Calculated properties

compound  symmetry  lab value  theory  formation energy [eV per atom]
magnesium fluorotitanate  R-3  -  r2SCAN  -3.77
Li2BaGeTeSe3  Cm  -  r2SCAN+rVV10  -1.25
K3PbCd2F9  P-3m1  -  r2SCAN  -2.66
AmOF  R-3m  -  r2SCAN  -3.67
Y2InSn3  Cmmm  -  r2SCAN  -0.62
Li4PdGeO6  C2  -  r2SCAN  -1.80
LiAt·H2O  Pmma  -  r2SCAN+rVV10  -1.15
La2O3  R-3c  La2O3 (A-type hexagonal, P-3m1): formation enthalpy -1790 kJ/mol, or -3.72 eV/atom (298 K)  r2SCAN  -3.63
Fe3Ir  Pmmn  -  r2SCAN  -0.01
Ca6PdIn3  P21/m  -  r2SCAN  -0.50
Ti4MnPd3  P4/mmm  -  r2SCAN  -0.46
Cs2La2CeO6  C2/m  -  r2SCAN  -3.03
Sr2CaLaSe4  P2/m  -  r2SCAN+rVV10  -2.30
Ag3Br2Cl3  Cm  -  r2SCAN+rVV10  -0.48
BaErF5  C2/c  -  r2SCAN  -4.42
MgNi4Al8  I4/mmm  -  r2SCAN  -0.46
Ni3CuZn4  I4/mmm  -  r2SCAN  -0.21
Y4SiS3  Pm-3m  -  r2SCAN  -1.98
La3Pt4Ga2  C2/m  -  r2SCAN  -1.10
Zr3Ti2Ga3  P6_3/mcm  -  r2SCAN  -0.59
Rh2Au2Zn3  R-3m  -  r2SCAN  -0.28
ScGa2Al3  C2/c  -  r2SCAN  -0.27
Mn2Pd9Sb  P4/mmm  -  r2SCAN  -0.37
RbZnAuSe2  Cmme  -  r2SCAN+rVV10  -0.82
Li8Pr7Ge10  Cmmm  -  r2SCAN  -0.77
BaLaCuTe3  P21/m  -  r2SCAN+rVV10  -1.50
VMo2Cr3  Cmmm  -  r2SCAN  0.09
Ag4Ru6O19  I23  -  r2SCAN  -0.72
L21 TbCu2In  -  -  r2SCAN  -0.38
YCoIn5  P4/mmm  -  r2SCAN  -0.31
HfSnS4  C2/m  -  r2SCAN+rVV10  -1.10
LiAgHfSe3  P2_1/m  -  r2SCAN  -1.13